r2SCAN run on non-crystalline In-Ga oxide of metal composition In:Ga = 1:2, O atom (bonded to 3 In and 1 Ga; 2.78 Å from the defect) at an O vacancy holding one H (charge -1; as H on metal; the missing O was bonded to 1 In and 2 Ga; nearest metals Ga at 1.5 Å, In at 1.6 Å, Ga at 2.3 Å, Ga at 3.3 Å and In at 3.4 Å) (remark: not checked against measurements; a learned potential made the glass; metals trap two of the electrons, and in HSE06 such forms are almost never as stable as charge +1; without the cell's charged background, about 0.2 eV higher per unit of positive charge; with the core hole its sign may differ) finished: initial-state O 1s core-level shift (CLS) from the mean O binding energy in the defect-free film = 0.39 eV, O 1s binding energy shift without final-state effects, relative to the same atom in the absence of the defect = 0.21 eV